Simulation summary

When gaseous WF4(OH)⁻ (triplet, anion of: tetrafluoro(hydroxo)tungsten) is calculated with ωB97X-D3(BJ) (remark: a ground state's spin is unsure), the Hirshfeld charge on W is 0.55 e, the minimum Hirshfeld charge on a single F atom is -0.39 e, the most positive fluorine Hirshfeld atomic charge is -0.29 e, the sum of Hirshfeld atomic charges over the OH ligand is -0.22 e, the Hirshfeld atomic spin population of tungsten is 1.64 and the lowest Hirshfeld atomic spin density among the F atoms is 0.06.
When gaseous WSCl3⁺ (singlet, cation of: trichlorosulfidotungsten) is calculated with ωB97X-D3(BJ), the Hirshfeld charge on W is 0.62 e, the Hirshfeld charge on S is 0.11 e and the Hirshfeld partial charge on each chlorine atom is 0.09 e.
We ran ωB97X-D3(BJ) on gaseous WOF4 (name: tetrafluorooxotungsten) and found that its Hirshfeld charge on W is 1.01 e, its Hirshfeld charge on O is -0.25 e and its Hirshfeld partial charge on each fluorine atom is -0.19 e.
When gaseous WClBr4⁻ (triplet, anion of: tetrabromochlorotungsten) is calculated with ωB97X-D3(BJ), the Hirshfeld charge on W is 0.28 e, the Hirshfeld charge on Cl is -0.20 e, the minimum Hirshfeld charge on a single Br atom is -0.35 e, the most positive bromine Hirshfeld atomic charge is -0.19 e, the Hirshfeld atomic spin population of tungsten is 1.58 and the Hirshfeld atomic spin population of chlorine is 0.06.
When gaseous WF5 (name: tungsten pentafluoride) is calculated with ωB97X-D3(BJ), the Hirshfeld charge on W is 0.94 e, the minimum Hirshfeld charge on a single F atom is -0.24 e, the most positive fluorine Hirshfeld atomic charge is -0.14 e, the Hirshfeld atomic spin population of tungsten is 0.77, the lowest Hirshfeld atomic spin density among the F atoms is 0.00 and the maximum Hirshfeld spin population ρs(F) is 0.07.
When gaseous WH⁻ (quintet, anion of: tungsten monohydride) is calculated with ωB97X-D3(BJ), the Hirshfeld charge on W is -0.78 e, the Hirshfeld charge on H is -0.22 e, the Hirshfeld atomic spin population of tungsten is 3.98 and the Hirshfeld atomic spin population of hydrogen is 0.02.
We ran ωB97X-D3(BJ) on gaseous WF5(SMe) (name: pentafluoro(methanethiolato)tungsten) and found that its Hirshfeld charge on W is 0.86 e, its minimum Hirshfeld charge on a single F atom is -0.20 e, its most positive fluorine Hirshfeld atomic charge is -0.15 e and its Hirshfeld charge on the methanethiolato ligand is 0.02 e.
We ran ωB97X-D3(BJ) on gaseous WCl5(AsH3)⁻ (triplet, anion of: (arsine)pentachlorotungsten) and found that its Hirshfeld charge on W is 0.27 e, its minimum Hirshfeld charge on a single Cl atom is -0.32 e, its most positive chlorine Hirshfeld atomic charge is -0.28 e, its Hirshfeld charge on the arsine ligand is 0.16 e, its Hirshfeld atomic spin population of tungsten is 1.50 and its lowest Hirshfeld atomic spin density among the Cl atoms is 0.08.